amorphous SiO2 with 4.1 OH per nm², reaction O-H* + Ru(dmpd)2 → O-Ru(dmpd)* + Hdmpd (Ru(dmpd)2 = bis(2,4-dimethylpentadienyl)ruthenium) at a full inhibitor layer of acetic acid (bound by AcOH + OH* → C2H3O2* + H2O; 3.4 per nm²), less one molecule per cell,, 1.45 nm² cell
functional: r²SCAN+rVV10
remark: not checked against measurements; a lower path may exist; a spectator ligand has slipped on or left its metal; an unconfirmed saddle; one patch of a glass that a learned potential made; the slab has a lower form
saddle-point energy relative to the isolated reactants: 1.30 eV
Ea from the adsorbed state: 2.08 eV
transition-state destabilization by the inhibitor (positive if raised), inhibited minus uninhibited surface at their respective best sites: 1.20 eV

clean W(110), reaction Ru(tmm)(CO)3 → Ru(tmm)(CO)2* + CO* (Ru(tmm)(CO)3 = tricarbonyl(trimethylenemethane)ruthenium) at a full inhibitor layer of butanethiol (bound by BuSH → C4H9* + S* + ½ H2; 2.7 per nm²), 1.48 nm² supercell
functional: r²SCAN+rVV10
remark: not checked against measurements; the inhibitors move aside, over an unknown barrier
saddle-point energy relative to the isolated reactants: 0.03 eV
Ea from the adsorbed state: 0.62 eV
transition-state destabilization by the inhibitor (positive if raised), inhibited minus uninhibited surface at their respective best sites: 5.76 eV
adsorbed-product state energy with respect to the isolated reactants: -0.97 eV

clean Mo(110), reaction InMe3 → InMe2* + Me* (InMe3 = trimethylindium) at a full inhibitor layer of butanethiol (bound by BuSH → C4H9S* + ½ H2; 5.9 per nm²), less one molecule per cell,, 1.54 nm² supercell
functional: rev-vdW-DF2//r²SCAN+rVV10
remark: not checked against measurements; the inhibitors move aside, over an unknown barrier; the top may be a constrained point on the way into the layer
saddle-point energy relative to the isolated reactants: 0.39 eV

clean Cu(111), reaction HfCl4 → HfCl3* + Cl* at a full inhibitor layer of ethanol (bound by EtOH → C2H5O* + ½ H2; 4.7 per nm²), less one molecule per cell,, 1.48 nm² supercell
functional: rev-vdW-DF2//r²SCAN+rVV10
remark: not checked against measurements; the inhibitors move aside, over an unknown barrier
saddle-point energy relative to the isolated reactants: -1.71 eV
transition-state destabilization by the inhibitor (positive if raised), inhibited minus uninhibited surface at their respective best sites: -1.07 eV
adsorbed-product state energy with respect to the isolated reactants: -1.78 eV

bare Ru(0001), reaction Ru(EtCp)2 → C14H17Ru* + H* (by C-H scission; Ru(EtCp)2 = bis(ethylcyclopentadienyl)ruthenium) at a full inhibitor layer of benzaldehyde (bound by benzaldehyde → C7H5O* + ½ H2; 2.5 per nm²), 1.57 nm² cell
functional: r²SCAN+rVV10
remark: not checked against measurements; the inhibitors move aside, over an unknown barrier
saddle-point energy relative to the isolated reactants: 1.20 eV
Ea from the adsorbed state: 2.23 eV
transition-state destabilization by the inhibitor (positive if raised), inhibited minus uninhibited surface at their respective best sites: 3.49 eV
adsorbed-product state energy with respect to the isolated reactants: 0.91 eV

amorphous Al2O3 with 7.2 OH per nm², reaction O-H* + Ru(EtCp)2 → O-Ru(EtCp)* + EtCpH (Ru(EtCp)2 = bis(ethylcyclopentadienyl)ruthenium) at a full inhibitor layer of ethanol (bound by EtOH + OH* → C2H5O* + H2O; 5.4 per nm²), 1.11 nm² cell
functional: ωB97M-V//r²SCAN+rVV10
remark: not checked against measurements; a higher saddle may lie on the way; from a constrained structure, not a true saddle; one patch of a glass that a learned potential made; the slab has a lower form
saddle-point energy relative to the isolated reactants: 3.70 eV
Ea from the adsorbed state: 4.60 eV
transition-state destabilization by the inhibitor (positive if raised), inhibited minus uninhibited surface at their respective best sites: 2.67 eV

β-Si3N4(0001) with 6.0 OH and 6.0 NH per nm², reaction O-H* + HfCl4 → O-HfCl3* + HCl at a full inhibitor layer of bis(dimethylamino)dimethylsilane (bound by SiMe2(NMe2)2 + H* → SiC4H12N* + C2H7N; 2.0 per nm²), less one molecule per cell,, 1.50 nm² cell
functional: ωB97M-V//r²SCAN+rVV10
remark: not checked against measurements; from a constrained structure, not a true saddle; the slab has a lower form
saddle-point energy relative to the isolated reactants: -0.25 eV
Ea from the adsorbed state: 1.51 eV
transition-state destabilization by the inhibitor (positive if raised), inhibited minus uninhibited surface at their respective best sites: -0.24 eV

amorphous HfO2 surface bearing 6.7 OH groups per nm², reaction [C4H4N]* + HfCp(NMe2)3 → NMe2* + [C4H4N]Hf(C5H5)(NMe2)2 (HfCp(NMe2)3 = (cyclopentadienyl)tris(dimethylamido)hafnium) at a full inhibitor layer of pyrrole (bound by pyrrole + OH* → C4H4N* + H2O; 3.3 per nm²), 1.19 nm² supercell
functional: optB88-vdW//r²SCAN+rVV10
remark: not checked against measurements; an unconfirmed saddle; one patch of a glass that a learned potential made
saddle-point energy relative to the isolated reactants: 0.08 eV
Ea from the adsorbed state: 1.35 eV